DFT results

DFT (r2SCAN) predicts that fergusonite gadolinium orthoniobate (at 300 K) has a median heat-carrier MFP of 19 nm, a κ-weighted median phonon speed of 2.9 km s⁻¹ and a median relaxation time of heat-carrying phonons of 5.7 ps.

r²SCAN + SOC predicts that electrons as charge carriers in B1 strontium monotelluride has a Seebeck coefficient at 900 K and a carrier concentration of 1e+18 cm⁻³ of -625 μV K⁻¹, a Seebeck coefficient at 900 K and a carrier concentration of 1e+19 cm⁻³ of -428 μV K⁻¹, a Seebeck coefficient at 900 K and a carrier concentration of 1e+20 cm⁻³ of -235 μV K⁻¹ and a Seebeck coefficient at 900 K and a carrier concentration of 1e+21 cm⁻³ of -82 μV K⁻¹.

r²SCAN + SOC predicts that electrons as charge carriers in AlB2InO6 in #148 has a Seebeck coefficient at 900 K and a carrier concentration of 1e+18 cm⁻³ of -582 μV K⁻¹, a Seebeck coefficient at 900 K and a carrier concentration of 1e+19 cm⁻³ of -384 μV K⁻¹, a Seebeck coefficient at 900 K and a carrier concentration of 1e+20 cm⁻³ of -196 μV K⁻¹ and a Seebeck coefficient at 900 K and a carrier concentration of 1e+21 cm⁻³ of -63 μV K⁻¹.

r²SCAN+rVV10 predicts that 1T-platinum(IV) selenide has a shortest Pt–Se bond length of 2.51 Å.

r²SCAN+U predicts that Mn3WO6 in R-3 (at 300 K) has a lattice thermal conductivity along the a axis of 2.1 W/mK, a b-direction phonon thermal conductivity kph of 2.1 W/mK and a κph ∥ c of 1.8 W/mK.

DFT (r2SCAN) gives HgS2Zn in #26 (at 300 K) a median velocity of phonons carrying heat along the worst-conducting direction of 1.0 km s⁻¹ and a median relaxation time τ of the heat carriers in the most thermally resistive direction of 13 ps.

r²SCAN+rVV10 predicts that LiTcO4·3H2O in P63mc has a root mean square atomic displacement (Li, ∥ c, 298 K) of 0.140 Å, an rms displacement of Li perpendicular to c at 298 K of 0.144 Å, a root mean square atomic displacement (Tc, ∥ c, 298 K) of 0.131 Å, an rms displacement of Tc perpendicular to c at 298 K of 0.096 Å, a root mean square atomic displacement (O, ∥ c, 298 K) of 0.161 Å and an rms displacement of O perpendicular to c at 298 K of 0.133 Å.

DFT (r2SCAN) gives Y6WO12 in R-3 a bandgap temperature coefficient dE_g/dT at 300 K of -0.94 meV/K, a ΔEg(ZPR) of -921 meV, a band gap renormalization at 300 K of -1095 meV, a thermal shift of the energy gap on going from 0 to 300 K of -174 meV and an average electronic dielectric constant of 4.20.